Task: estimate the RPBE//r2SCAN+rVV10 result for H2 adsorbed on a full inhibitor layer of ethanol (bound by EtOH → C2H5O* + ½ H2; 6.7 per nm²) on bare TiN(100) (1.78 nm² cell) (remark: r2SCAN+rVV10 missed its lab check on layers' densities and losses).
Answer: molecular ΔE_ads (negative for binding) 0.49 eV

Task: estimate the rev-vdW-DF2//r2SCAN+rVV10 result for WCl5 adsorbed on clean Cu(111) (lateral cell area: 0.88 nm²) (remark: this method missed its lab check on desorption).
Answer: molecular ΔE_ads (negative for binding) -1.92 eV

Q: What does rev-vdW-DF2//r2SCAN+rVV10 give for tricarbonyl(trimethylenemethane)ruthenium adsorbed on a full inhibitor layer of ethanol (bound by EtOH + OH* → C2H5O* + H2O; 5.9 per nm²), less one molecule per cell, on a-HfO2 with an OH site density of 6.7 sites/nm² (lateral cell area: 1.19 nm²) (remark: not checked against measurements; one patch of a glass that a learned potential made)?
A: The molecular ΔE_ads (negative for binding) is -0.50 eV.

Q: What does HSE06-D3(BJ)//r2SCAN+rVV10 give for MoCl5 adsorbed on a full inhibitor layer of 2,2,6,6-tetramethyl-3,5-heptanedione (enol) (bound by Hthd + OH* → C11H19O2* + H2O; 1.4 per nm²), less one molecule per cell, on a-SiO2 with an OH site density of 4.1 sites/nm² (lateral cell area: 1.45 nm²) (remark: not checked against measurements; one patch of a glass that a learned potential made; the slab has a lower form)?
A: The molecular ΔE_ads (negative for binding) is -1.30 eV.

Q: What does optB88-vdW//r2SCAN+rVV10 give for MoCl5 adsorbed on a full inhibitor layer of butanoic acid (bound by nPrCOOH + NH2* → C4H7O2* + NH3; 4.3 per nm²), less one molecule per cell, on amorphous Si3N4 with 4.3 NH2 and 4.3 NH per nm² (1.16 nm² cell) (remark: not checked against measurements; one patch of a glass that a learned potential made; the slab has a lower form)?
A: The molecular ΔE_ads (negative for binding) is -1.10 eV.

Task: estimate the RPBE//r2SCAN+rVV10 result for SiH3(NSi2H6) adsorbed on clean W(110) (lateral cell area: 1.13 nm²) (remark: not checked against measurements).
Answer: molecular ΔE_ads (negative for binding) -4.45 eV

Task: estimate the RPBE//r2SCAN+rVV10 result for triethylaluminium adsorbed on bare Ru(0001) (1.01 nm² cell) (remark: not checked against measurements).
Answer: molecular ΔE_ads (negative for binding) -0.39 eV

Q: What does r2SCAN+rVV10 give for MoO2Cl2 adsorbed on a full inhibitor layer of thiophene (bound by thiophene → C4H4S*; 2.6 per nm²), less one molecule per cell, on clean Mo(110) (lateral cell area: 1.54 nm²) (remark: not checked against measurements)?
A: The molecular ΔE_ads (negative for binding) is -5.50 eV.

Q: What does ωB97M-V//r2SCAN+rVV10 give for SnCl4 adsorbed on Si(110) at 1 ML H coverage (one H on every top-layer Si) (lateral cell area: 1.25 nm²) (remark: not checked against measurements)?
A: The molecular ΔE_ads (negative for binding) is -0.43 eV.

Task: estimate the r2SCAN+rVV10 result for MoO2Cl2 adsorbed on a full inhibitor layer of ethanethiol (bound by EtSH + OH* → C2H5S* + H2O; 4.5 per nm²), less one molecule per cell, on a-Al2O3 with an OH site density of 7.2 sites/nm² (lateral cell area: 1.11 nm²) (remark: not checked against measurements; one patch of a glass that a learned potential made; the slab has a lower form).
Answer: molecular ΔE_ads (negative for binding) -1.18 eV

Task: estimate the rev-vdW-DF2//r2SCAN+rVV10 result for tetrakis(dimethylamido)titanium adsorbed on a full inhibitor layer of bis(dimethylamino)dimethylsilane (bound by SiMe2(NMe2)2 + H* → SiC4H12N* + C2H7N; 2.0 per nm²) on amorphous TiO2 with 4.1 OH per nm² (1.46 nm² cell) (remark: not checked against measurements; one patch of a glass that a learned potential made).
Answer: molecular ΔE_ads (negative for binding) -0.77 eV